First-principles data

Q: What does r2SCAN give for the lead copper oxide PbCu2O4 (space group I4_1/a, No. 88)?
A: The K0 is 151 GPa.

Q: What does a test of r2SCAN+U's magnetic order (no splitting calculated) give for Cr2Nb3O10 (space group P42/mnm)?
A: The average altermagnetic splitting ⟨ΔE⟩ from HSE06 is 0.000 eV.

Task: estimate the r2SCAN result for HfV2Co intermetallic (space group P4/nmm, No. 129).
Answer: magnetic moment per atom 0.07 Bohr magnetons per atom

Q: What does r2SCAN give for the indium boride In2B3 (space group P2_1/c, No. 14)?
A: The atomic volume is 15.6 A^3/atom.

Task: estimate the r2SCAN+U result for the iron chromium oxide Fe3CrO6 (space group Cm, No. 8).
Answer: atomic volume 10.9 A^3/atom

Task: estimate the r2SCAN result for the yttrium copper telluride Y3CuTe5 (space group Cm, No. 8).
Answer: atomic volume 32.9 A^3/atom

Q: What does r2SCAN give for the strontium scandium oxide Sr2Sc2O5 (space group Cmcm, No. 63)?
A: The calculated bandgap is 3.63 eV.

Task: estimate the r2SCAN result for Cu2TiO4 (space group I41/amd).
Answer: atomic volume 11.3 A^3/atom